tetragonal cerium silver arsenide CeAgAs₂ [P4/nmm, no. 129], (100) face, 6.1 Å slab
functional: PBEsol
surface energy γ: 1.34 J m-2

orthorhombic hafnium oxide Hf₄O [Fdd2, no. 43]
functional: HSE06
remark: doubtful: it includes the strain energy of another functional's geometry
ΔHf: -1.12 eV/atom

tetragonal intermetallic Sc₂HfIr₃ [P4/mmm, no. 123], (101) face, 11.9 Å slab
functional: PBEsol
surface energy γ: 2.38 J m-2

Rh [Fm-3m], Zn substituting for Rh, 1 in 27
functional: BEEF-vdW
substitution energy: -0.38 eV

zincblende cadmium(II) selenide, (110) face, 10.8 Å slab
functional: r2SCAN+rVV10
remark: doubtful: it includes the strain energy of another functional's geometry
surface energy γ: 0.47 J m-2

orthorhombic KSrNb₂O₆F [Immm, no. 71], neutral O vacancy defect (Vac_O) (site 2 of 4), 44-atom host supercell, chemical potentials taken from the elemental phases
functional: r²SCAN
defect formation enthalpy ΔHf: 6.12 eV

trigonal titanium tin oxide Ti₂SnO₆ [P3̄1m, no. 162], (112̄0) face, 10.0 Å slab
functional: r²SCAN
valence band maximum below the vacuum level: 7.77 eV

Cr3Si-type trimolybdenum silicide, Al-for-Mo substitution (Al_Mo), 1 of 24 replaced
functional: r²SCAN
lattice constant a: 4.883 Å
doped-site bond distance d_avg, averaged over the 14 nearest neighbours: 2.828 Å
relative change in volume per atom: -0.086 %